First-principles data

At the PET-OMAD-S (machine-learned potential) level, SnGe3Sb4 (P-3m1, No. 164) shows a Hill shear modulus of 21.81 GPa, an E_VRH of 58.30 GPa and a maximum zone-centre vibrational frequency of the computational cell of 154.1 cm^-1. According to DFT-LDA, a neutral Si-site vacancy (next to 2 Si and 2 Sn) in Si2GeSn (Pmm2, No. 25) (under +2% of biaxial strain in the (001) plane ({001} on the underlying tetragonal axes), 32-atom cell) has an average outward displacement of the defect's nearest neighbors of -0.261 Å and a greatest distance moved by any host atom of 0.486 Å. At the DFT (PBE) level, the (110) surface of Sc4InN5 (I4/mmm) (4.6 Å film) shows an ionisation energy of 3.71 eV. According to RPBE, the (11-20) surface of InAl2P2As (P3m1) (4.0 Å film) (remark: doubtful: it includes the strain energy of another functional's geometry) has a surface energy σ of 0.45 J m⁻².